Simulation summary

Within HSE06+D3, TeAsCl [P63mc] (+2.4% strain applied along the [1-100] axis) is found to have a lattice parameter a of 3.935 Å, a cell parameter along the c axis of 12.30 Å, a mass per unit volume of 4.864 g/cm^3, a nearest-neighbor distance averaged over all atoms of 2.747 Å, a minimum first-shell distance around Te of 2.739 Å and a longest Te bond length in the first coordination shell of 2.761 Å.

Mg3Hf4Zr2 intermetallic [P-1] (P = 2 GPa) was studied in r²SCAN, where its lattice parameter a equals 5.512 Å, its b lattice parameter equals 5.514 Å, its cell parameter along the c axis equals 7.844 Å, its mass per unit volume equals 8.013 g/cm^3, its nearest-neighbor distance averaged over all atoms equals 3.069 Å and its minimum first-shell distance around Mg equals 3.171 Å.